Simulation summary

Q: What does HSE give for CrN (space group I4/mmm)?
A: The largest spin moment on one atom is 2.699 μB.
Experimentally, CrN (orthorhombic, Pnma) has an ordered moment of 2.4 μB (for Cr).

Q: What does PBE0@PBE give for ordered Mg0.25Cd0.25Zn0.5S (space group P3m1) (ε_[0001] = -3%, uniaxial)?
A: The calculated band gap is 3.57 eV.

Q: What does WC give for ZrSiGeC (space group R3m)?
A: The formation energy is 0.00 eV/atom.

Task: estimate the LDA result for In3YSi2 (space group P6/mmm).
Answer: density of states within about 0.2 eV of the Fermi level 0.589 states/eV per atom

Q: What does GGA-PBE give for Sn4Cu3Au4Pd (space group C2/m) (ε_[010] = +1.6%, uniaxial)?
A: The density of states within about 0.4 eV of the Fermi level is 0.353 states/eV per atom, the energy relative to the unstrained cell is 1.479 meV/atom and the uniaxial stress, positive in tension is 1.492 GPa.

Q: What does SevenNet-l3i5 (machine-learned potential) give for Zr2MgO5 (space group Cmcm)?
A: The lowest optical phonon at the zone centre (negative if imaginary) is 78.52 cm⁻¹.

Task: estimate the PBE+D3(BJ) result for ordered GaTe0.25Se0.5S0.25 (space group P3m1) (P3m1 ordered phase, 0% dissimilar pairs).
Answer: lattice constant a 3.816 Å, lattice constant c 15.99 Å, density 4.911 g/cm³ and mean distance to the nearest neighbour 2.472 Å

Task: estimate the vdW-DF result for Ta2S5 (space group Cmmm).
Answer: volume 25.8 Å³/atom

Q: What does GGA-PBE give for ordered Hf0.8Zr0.2C (space group I4/mmm) ((001)-plane biaxial strain: -1.5%)?
A: The lattice constant a is 3.246 Å, the lattice constant c is 23.43 Å, the density is 11.63 g/cm³, the mean distance to the nearest neighbour is 2.296 Å, the shortest distance from Zr to its first shell of neighbours is 2.296 Å and the longest distance from Zr to its first shell of neighbours is 2.363 Å.

Task: estimate the PET-MAD-S 1.6 (machine-learned potential) result for HfZrN2 (space group P-3m1) (P-3m1 order with 12% unlike pairs).
Answer: volume 11.8 Å³/atom

Task: estimate the MACE-MPA-0 (machine-learned potential) result for ordered InGa0.5Al0.5S3 (space group P-6m2).
Answer: shear modulus (Hill average) 30.59 GPa, Young's modulus (Hill average) 81.64 GPa, elastic constant C11 119.6 GPa, elastic constant C12 80.51 GPa, elastic constant C13 47.06 GPa and elastic constant C33 149.8 GPa

Q: What does GGA-PBE give for a sheet of SnS (remark: without LO-TO splitting)?
A: The highest zone-center phonon is 292 cm-1.